First-principles data

HSE06 hybrid DFT run on hexagonal gallium nitride, S replacing N next to Mn replacing Ga (S_N–Mn_Ga), charge 0, spin 5/2, about Cs symmetry, nucleus: Ga with 3 N at 1.91 to 1.92 Å and 1 S at 2.23 Å, 3.72 Å from the atom with the most spin, mean of 2 alike finished: quadrupole coupling eQVzz/h of ⁶⁹Ga = 34.4 MHz, field-gradient asymmetry η = 0.05, net spin on the atom (in its Voronoi cell) = 0.007 electrons, net s spin on the atom (in its PAW sphere) = 0.001 electrons, net p spin on the atom (in its PAW sphere) = 0.002 electrons, net d spin on the atom (in its PAW sphere) = 0.002 electrons